Computed values

HSE06 gives Cs6LiTl5Sn7 (space group Cm) a computed min. direct gap of 1.25 eV and a computed fundamental gap including spin–orbit effects of 1.09 eV.
r²SCAN gives Y4MnN5 (space group P-1, no. 2) a computed min. direct gap of 0.67 eV.
r2SCAN+D4 predicts that Sb2SeBr (space group R-3m, no. 166) has a computed min. direct gap of 0.14 eV.
HSE06+D3 gives MgGeO2(OH)2 (space group Pm, no. 6) a computed min. direct gap of 5.68 eV, a mass density of 4.41 g/cm^3 and an energy above the lowest-energy combination of other phases of 34 meV per atom.
HSE06 predicts that cobalt(III) oxide hydroxide (space group R3m, no. 160) has a computed min. direct gap of 4.24 eV.
HSE06 predicts that Ca2C3 (space group C2/m, no. 12) has a computed min. direct gap of 2.00 eV.
r²SCAN gives Ba2SrAl2N4 (space group P-1) a computed min. direct gap of 2.67 eV.
HSE06 gives CuZnGaS3 (space group P21) a computed min. direct gap of 2.48 eV and a computed fundamental gap including spin–orbit effects of 2.47 eV.
r2SCAN+U predicts that Li4Ni3Pd3Nb2O16 (space group P1, no. 1) has a computed min. direct gap of 1.45 eV.
HSE06 predicts that NaInSnO4 (space group P4122) has a computed min. direct gap of 3.57 eV, a computed fundamental gap including spin–orbit effects of 3.57 eV, a mass density of 5.58 g/cm^3 and an energy above the lowest-energy combination of other phases of 5 meV per atom.
HSE06+D3 gives RuNbO5 (space group P2_1/c, no. 14) a computed min. direct gap of 1.38 eV and a mass density of 5.92 g/cm^3.
HSE06 predicts that LiZn4AlSe6 (space group P3, no. 143) has a computed min. direct gap of 2.95 eV and a computed fundamental gap including spin–orbit effects of 2.81 eV.
HSE06 predicts that MnPdCl6 (space group R-3, no. 148) has a computed min. direct gap of 1.96 eV, a mass density of 3.46 g/cm^3 and an energy above the lowest-energy combination of other phases of 114 meV per atom.
HSE06 gives Mo5Si6O27 (space group P-1) a computed min. direct gap of 2.86 eV.
HSE06 predicts that cubic Ca3AsN has a computed min. direct gap of 1.48 eV.
HSE06 predicts that SrYAlTiO6 (space group P2_1, no. 4) has a computed min. direct gap of 3.60 eV and a computed fundamental gap including spin–orbit effects of 3.60 eV.
HSE06 gives KZnP (space group P63/mmc) a computed min. direct gap of 1.77 eV.
r2SCAN+U predicts that CuZnV2O6 (space group P-1, no. 2) has a computed min. direct gap of 1.00 eV.
r2SCAN+U gives Fe3TcO6 (space group R32, no. 155) a computed min. direct gap of 1.07 eV.
HSE06 predicts that Cd3NiCr8S16 (space group Cc, no. 9) has a computed min. direct gap of 1.85 eV.
r²SCAN gives Ca2Cu2Te3 (space group C2/m, no. 12) a computed min. direct gap of 0.32 eV.
r2SCAN+U predicts that titanium(II) oxide (space group R-3, no. 148) has a computed min. direct gap of 0.72 eV.
As measured, InSe (R3m) has a smallest direct gap of 1.35 eV (rhombohedral). r2SCAN+rVV10 gives gamma-InSe (space group R3m) a computed min. direct gap of 0.80 eV.
r²SCAN gives Cs2NiO3 (space group Cmcm, no. 63) a computed min. direct gap of 0.57 eV.